Calculations on Zr2Sn (space group P4/nmm) with PBE yield an E_form of -0.46 eV atom⁻¹. With r²SCAN, we obtain for RbBaIrH6 (space group P4/nmm) an E_form of -0.64 eV atom⁻¹. With r²SCAN, we obtain for HfAl2 (space group Fd-3m) a computed electronic band gap of 0.00 eV. With r²SCAN, we obtain for LaNiPb (space group P6_3/mmc) a magnetic moment of 0.21 μB per atom. With an optimally tuned hybrid (PBE-based), we obtain for Li3AuS2 (space group Ibam) a short-range HFX fraction αSR (tuned) of 34.1 % and a quadratic spread of the Wannier function used to tune the functional of 2.15 Å². Calculations on ordered Cd0.5Zn0.5O (space group I-42d) with r²SCAN yield an average electron effective mass of 0.11 m_e. Calculations on Y3Ru4Zn7 (space group Immm) with r²SCAN yield a magnetic moment of 0.00 μB per atom. With PBEsol, Reuss's bound at 300 K, we obtain for MoPt (space group Pmma) a PBEsol-calculated K_Reuss at 300 K of 295.2 GPa. With GW (G0W0@r2SCAN), we obtain for Na2LiSb (space group P63/mmc) (start: r²SCAN) a computed electronic band gap of 1.83 eV. Calculations on Cs2LiAsO4 (space group Cmc2_1) with r2SCAN+rVV10 yield a D_calc of 4.68 g/cm³, a formation energy ΔEcp relative to the most competing phases of -12 meV/atom and an E_coh of 4.20 eV atom⁻¹. Calculations on K2NaP (space group F-43m) (temperature: 600, doping: 21) with a constant relaxation time in r2SCAN with spin-orbit coupling yield a p-type Seebeck coefficient S (CRTA, p = 10²¹ cm⁻³, T = 600 K) of 251 uV/K. With r2SCAN+D3, we obtain for SrIrN (space group P4/mmm) an E_form of -0.74 eV atom⁻¹. With r2SCAN+rVV10, we obtain for KYNi2Te4 (space group P4mm) a volume of 25.1 Å^3/atom. With r2SCAN+rVV10, we obtain for ZnAlSbTe (space group Cc) a magnetic moment of 0.00 μB per atom. With the Bethe-Salpeter equation (on r2SCAN's bands), we obtain for Na4MgW3O12 (space group Cc) (gap: G0W0) a S1 exciton binding energy (BSE) of 2.458 eV, an E(first bright exciton) − E(S1) of 682 meV, a splitting between the lowest singlet and the first non-dark singlet of 309 meV, a first bright exciton's total oscillator strength of 0.13 per nm³, an oscillator strength of the first bright exciton along its strongest polarization direction of 0.4 per nm³ and an exciton singlet–triplet splitting of 232.5 meV. Calculations on RbFeS2 (space group C2/c) with r2SCANh yield an electronic band gap (r2SCANh hybrid meta-GGA) of 2.24 eV and a difference between the direct and fundamental band gaps (r2SCANh) of 0.20 eV.